Simulation summary

| Formula | Symmetry | System | Theory | K$_{u}$ [MJ/m³] | Orbital part of the moment on the most strongly magnetic element [Bohr magnetons] | Hill-averaged Poisson ratio | Longitudinal wave speed c$_{L}$ in a polycrystal [km/s] | Shear sound speed (polycrystalline) [km/s] | θ$_{D}$ from elastic constants [K] |
|---|---|---|---|---|---|---|---|---|---|
| Ta$_{2}$WFe | #123 | - | LDA | 1.187 | 0.055 | 0.357 | 4.721 | 2.227 | 303.3 |
| Fe$_{6}$SiGe | #115 | superlattice, 2/2 stacking | LDA | -0.001 | 0.046 | 0.302 | 6.433 | 3.424 | 515.0 |
| Mn2Co4SiGe | P4/mmm | 1 + 1 superlattice | LDA | 0.050 | 0.017 | 0.308 | 6.839 | 3.603 | 544.4 |